Calculated properties

## Al2Cu (I4/mcm), Ar bound to the Al vacancy, Ar next to 11 Al and 4 Cu, including the vacancy's formation, Ar taken from Ar gas, removed Al referred to the pure element
r2SCAN+rVV10 on rescaled r2SCAN geometries results
remark: not checked against measurements
dissolution energy neglecting zero-point vibrations: 4.91 eV
solution energy with zero-point vibrational energy (ZPVE) evaluated at the r2SCAN level: 4.94 eV

## standard-density a-SiO2 network prepared by the bond-switch technique, one CO molecule, at one cell's lowest site, centred 3.03 Å from the nearest atom of the undisturbed glass, closest contact O to O 2.96 Å
rev-vdW-DF2 on r2SCAN+rVV10 geometries results
remark: not checked against measurements; the glass is a bond-switching model
solution energy E_sol (gas-phase reference, negative = bound): -0.25 eV

## TiN (Fm-3m), H bound to the N vacancy, H next to 6 Ti, including the vacancy's formation, H taken from H2 gas, removed N referred to the pure element
r2SCAN+rVV10 on rescaled r2SCAN geometries results
remark: not checked against measurements
dissolution energy neglecting zero-point vibrations: 2.80 eV
solution energy with zero-point vibrational energy (ZPVE) evaluated at the r2SCAN level: 2.82 eV

## amorphous silicon oxycarbide with 9% C and no H (modelled as Si42C10O64), one HF molecule, at one cell's lowest site, centred 2.61 Å from the nearest atom of the undisturbed glass, closest contact H to O 1.69 Å
rev-vdW-DF2 on r2SCAN+rVV10 geometries results
remark: not checked against measurements; the glass is a bond-switching model; for the intact gas, which may also react with the glass
solution energy E_sol (gas-phase reference, negative = bound): -0.44 eV

## single interstitial Li atom in a-WN, relaxed from the largest voids, mean over sites
r²SCAN results
remark: not checked against measurements; a learned potential made the glass
solution energy with bulk lithium as the reference state: -1.24 eV

## single interstitial In atom in a-Si4O5N2, charge +2, Fermi level at mid-gap, mean over cells' lowest sites
HSE06 on r2SCAN geometries results
remark: not checked against measurements; a learned potential made the glass
E_sol vs. isolated In atom: 0.57 eV

## V2AlC (P63/mmc), interstitial Cu
r²SCAN results
remark: not checked against measurements
impurity formation energy of Cu with μ_Cu = E_bulk(Cu): 2.09 eV

## amorphous carbon-doped silicon oxide (SiCOH) with a methyl/Si molar ratio of two thirds (represented by Si27C18O45H54), one Xe atom, at one cell's lowest site, centred 2.93 Å from the nearest atom of the undisturbed glass, closest contact Xe to H 3.07 Å
r2SCAN+rVV10 results
remark: not checked against measurements; the glass is a bond-switching model
solution energy E_sol (gas-phase reference, negative = bound): -0.26 eV
ZPE correction to the solution energy: 0.01 eV

## TaC (Fm-3m), point defect Ru_Ta, rich limits set by the pure elements or spontaneous vacancies, ignoring other compounds
PBEsol on r2SCAN geometries results
remark: not checked against measurements
dissolution energy of Ru from bulk Ru (Ta-rich): 2.36 eV
dissolution energy of Ru from bulk Ru (C-rich): 1.93 eV

## single interstitial Ru atom in a-Ga2O3, charge +4, Fermi level at mid-gap, mean over cells' lowest sites
PBEsol on r2SCAN geometries results
remark: not checked against measurements; a learned potential made the glass
solution energy with bulk ruthenium as the reference state: 0.82 eV
E_sol vs. isolated Ru atom: -6.95 eV

## amorphous Al2SiO5, one He atom, at one cell's lowest site, centred 2.63 Å from the nearest atom of the undisturbed glass, closest contact He to O 2.65 Å
r2SCAN on r2SCAN+rVV10 geometries results
remark: not checked against measurements; a learned potential made the glass
solution energy E_sol (gas-phase reference, negative = bound): 0.04 eV

## single Bi impurity in carbon-doped silicon oxide (SiCOH) with 25% CH2 bridging, charge +2, Fermi level at mid-gap, mean over cells' lowest sites
HSE06 on r2SCAN geometries results
remark: not checked against measurements; the glass is a bond-switching model
E_sol vs. isolated Bi atom: 2.93 eV

## HfN (Fm-3m), point defect Ru_N
PBEsol on r2SCAN geometries results
remark: not checked against measurements
dissolution energy of Ru with bulk Ru and N2 as reference states: 7.69 eV

## single interstitial Ir atom in a-Ru50Zr50, relaxed from the largest voids, mean over sites
r²SCAN results
remark: not checked against measurements; a learned potential made the glass
solution energy with bulk iridium as the reference state: -0.90 eV
E_sol at the saddle point of the easiest hop, referenced to bulk Ir: 0.21 eV

## single interstitial Cu atom in a-La2Hf2O7, charge +2, Fermi level at mid-gap, mean over cells' lowest sites
r2SCAN+rVV10 on r2SCAN geometries results
remark: not checked against measurements; a learned potential made the glass
solution energy with bulk copper as the reference state: 1.64 eV
E_sol vs. isolated Cu atom: -2.49 eV

## interstitial Ge impurity in carbon-doped silicon oxide (SiCOH) with 2 CH3 per 3 Si, charge 0, mean over cells' lowest sites
r2SCAN+rVV10 on r2SCAN geometries results
remark: not checked against measurements; the glass is a bond-switching model
solution energy with bulk germanium as the reference state: 1.83 eV
E_sol vs. isolated Ge atom: -2.22 eV

## V2N (P-31m), point defect Al_i
r²SCAN results
remark: not checked against measurements
impurity formation energy of Al with μ_Al = E_bulk(Al): 5.29 eV

## an extra Au atom in amorphous Ru37Ta37N26, relaxed from the largest voids, mean over sites
PBEsol on r2SCAN geometries results
remark: not checked against measurements; a learned potential made the glass
solution energy with bulk gold as the reference state: 1.24 eV

## NbAl3 (I4/mmm), F trapped at a vacancy of Al, the lowest of the inequivalent Al sites, F next to 1 Al and 2 Nb, including the vacancy's formation, F taken from HF with release of H2, removed Al referred to the pure element
PBEsol on rescaled r2SCAN geometries results
remark: not checked against measurements
dissolution energy neglecting zero-point vibrations: 3.06 eV
solution energy with zero-point vibrational energy (ZPVE) evaluated at the r2SCAN level: 3.00 eV

## Ti2N (P42/mnm), Si on Ti's site
optB86b-vdW on r2SCAN geometries results
remark: not checked against measurements
solution energy of Si relative to bulk Si and bulk Ti: 3.11 eV

## AlTiN2 (I41/amd), H bound to the Ti vacancy, H next to 1 N, one Al atom moved from its own site to a site of Ti, including the vacancy's formation, H taken from H2 gas, removed Ti referred to the pure element
RPBE on rescaled r2SCAN geometries results
remark: not checked against measurements
dissolution energy neglecting zero-point vibrations: 2.57 eV
solution energy with zero-point vibrational energy (ZPVE) evaluated at the r2SCAN level: 2.74 eV

## single interstitial Ru atom in a-Ta3N5, charge +3, Fermi level at mid-gap, mean over cells' lowest sites
r²SCAN results
remark: not checked against measurements; a learned potential made the glass; the glass settled further in some cells
solution energy with bulk ruthenium as the reference state: -0.28 eV
E_sol vs. isolated Ru atom: -6.55 eV

## single interstitial Cu atom in a-Si2N2O, charge +1, Fermi level at mid-gap, mean over cells' lowest sites
r²SCAN results
remark: not checked against measurements; a learned potential made the glass; the guest binds to a flaw of the glass in some cells
solution energy with bulk copper as the reference state: 1.63 eV
E_sol vs. isolated Cu atom: -2.27 eV

## an extra Y atom in amorphous SiO2, charge +2, Fermi level at mid-gap, mean over cells' lowest sites
PBEsol on r2SCAN geometries results
remark: not checked against measurements; a learned potential made the glass; charge or spin leaves the guest in some cells
solution energy with bulk yttrium as the reference state: 0.01 eV
E_sol vs. isolated Y atom: -4.60 eV

## TiSi2 (Fddd), point defect Sn_Ti, rich limits set by the pure elements or spontaneous vacancies, ignoring other compounds
r²SCAN results
remark: not checked against measurements
dissolution energy of Sn from bulk Sn (Ti-rich): 4.85 eV
dissolution energy of Sn from bulk Sn (Si-rich): 3.26 eV

## Pd (Fm-3m), point defect O_i, most stable site, O next to 4 Pd, O taken from H2O with release of H2
PBEsol on rescaled r2SCAN geometries results
remark: the same calculation in r2SCAN missed its lab check on heats of solution; run without spin, though r2SCAN would give the crystal moments
dissolution energy neglecting zero-point vibrations: 3.46 eV
solution energy with zero-point vibrational energy (ZPVE) evaluated at the r2SCAN level: 3.26 eV

## VC (Fm-3m), H trapped at a vacancy of V, H next to 5 V, host C displaced off the lattice sites, including the vacancy's formation, H taken from H2 gas, removed V referred to the pure element
RPBE on rescaled r2SCAN geometries results
remark: not checked against measurements; run without spin, though r2SCAN would give the crystal moments
dissolution energy neglecting zero-point vibrations: 3.46 eV
solution energy with zero-point vibrational energy (ZPVE) evaluated at the r2SCAN level: 3.47 eV

## TaN (P-6m2), He trapped at a vacancy of N, He next to 2 N and 4 Ta, including the vacancy's formation, He taken from He gas, removed N referred to the pure element
PBEsol on rescaled r2SCAN geometries results
remark: not checked against measurements
dissolution energy neglecting zero-point vibrations: 8.41 eV
solution energy with zero-point vibrational energy (ZPVE) evaluated at the r2SCAN level: 8.51 eV

## single interstitial Zn atom in a-CaMgSi2O6, charge 0, mean over cells' lowest sites
r2SCAN+rVV10 on r2SCAN geometries results
remark: not checked against measurements; a learned potential made the glass
solution energy with bulk zinc as the reference state: 1.75 eV
E_sol vs. isolated Zn atom: 0.06 eV

## Ru dissolved interstitially in a-SiCN:H with 21% H, charge 0, mean over cells' lowest sites
r2SCAN+rVV10 on r2SCAN geometries results
remark: not checked against measurements; the glass is a bond-switching model; the guest binds to a flaw of the glass in some cells; the glass settled further in some cells
solution energy with bulk ruthenium as the reference state: -0.11 eV
E_sol vs. isolated Ru atom: -6.78 eV

## AlMo3 (Pm-3n), point defect F_i, most stable site, F next to 1 Al and 3 Mo, F taken from F2 gas
r²SCAN results
remark: not checked against measurements
dissolution energy neglecting zero-point vibrations: 1.06 eV
heat of solution with zero-point correction: 1.12 eV

## RuAl (Pm-3m), H trapped at a vacancy of Al, H next to 1 Ru and 1 Al, one Ru atom moved from its own site to a site of Al, including the vacancy's formation, H taken from H2 gas, removed Al referred to the pure element
r2SCAN+rVV10 on rescaled r2SCAN geometries results
remark: not checked against measurements
dissolution energy neglecting zero-point vibrations: 3.70 eV
solution energy with zero-point vibrational energy (ZPVE) evaluated at the r2SCAN level: 3.76 eV